First-principles data

1. Nb4Mn4Ni4Al3Ga in P-43m: r2SCAN-L (remark: doubtful: it includes the strain energy of another functional's geometry) energy of mixing ΔE_mix (reference states: NbMnNiAl and NbMnNiGa, both in space group F4̄3m) -0.189 meV/atom